Calculated properties

amino-functionalized HfO₂(001) (monoclinic phase, μ-NH₂ coverage 3.8/nm², μ-OH coverage 3.8/nm²), reaction MoOCl4 → MoOCl3* + Cl*, 1.06 nm² cell, gas at 10 Pa by transition-state theory on HSE06-D3(BJ)//r2SCAN+rVV10 (remark: r2SCAN+rVV10 missed its lab check on sticking probabilities; the saddle may be that of another motion; the slab has a lower form) → decadic logarithm of the rate coefficient in s⁻¹ for reaction out of the adsorbed state at 250 °C 11.3